Simulation summary

compound, symmetry, theory, remark, result
Zn₂SnSiAs₂P₂, No. 1, DFT (PBEsol), -, highest phonon frequency at q = 0 for the cell used in the calculation 448.2 cm⁻¹; Zn₂SnSiAs₄–Zn₂SnSiP₄ mixing energy (I4̄ endmembers as reference) 2.592 meV atom⁻¹
CsTlI₂, No. 160, r2SCAN meta-GGA, -, highest phonon frequency at q = 0 for the cell used in the calculation 69.25 cm⁻¹
BaAcO2Br, I4mm, DFT (PBEsol), -, highest phonon frequency at q = 0 for the cell used in the calculation 544.5 cm⁻¹
Ag₂O, No. 74, DFT (PBEsol), -, highest phonon frequency at q = 0 for the cell used in the calculation 482.2 cm⁻¹
Hg₄STeSe₂, No. 8, r2SCAN meta-GGA, -, highest phonon frequency at q = 0 for the cell used in the calculation 242.9 cm⁻¹; Hg₄SSe₃–Hg₄STe₃ mixing energy (Cm endmembers as reference) 7.533 meV atom⁻¹
Ag₂InSn₃, No. 42, HSE06 hybrid DFT, "doubtful: differences from other cells or methods may come from unequal k-meshes, smearings or other settings", highest phonon frequency at q = 0 for the cell used in the calculation 161.1 cm⁻¹
CsRb₃O₄, No. 5, r2SCAN meta-GGA, -, highest phonon frequency at q = 0 for the cell used in the calculation 827.2 cm⁻¹; CsO–RbO mixing energy (Cmce endmembers as reference) 4.639 meV atom⁻¹
Rb₂Na₂MgZn₃P₄, No. 42, r2SCAN meta-GGA, -, highest phonon frequency at q = 0 for the cell used in the calculation 350.3 cm⁻¹
CuZnVO₄, No. 63, r2SCAN+D3(BJ), -, highest phonon frequency at q = 0 for the cell used in the calculation 835.7 cm⁻¹
zircon-type LuVO₄, -, PET-OMAD-S+D3(BJ) (machine-learned potential), -, highest phonon frequency at q = 0 for the cell used in the calculation 869.5 cm⁻¹
Zn₂SnSiAs₄, No. 82, HSE06 hybrid DFT, -, highest phonon frequency at q = 0 for the cell used in the calculation 386.0 cm⁻¹
BeZn2O3, Cmc21, DFT (PBEsol), -, highest phonon frequency at q = 0 for the cell used in the calculation 722.8 cm⁻¹; BeO–ZnO mixing energy (P63mc endmembers as reference) 19.17 meV atom⁻¹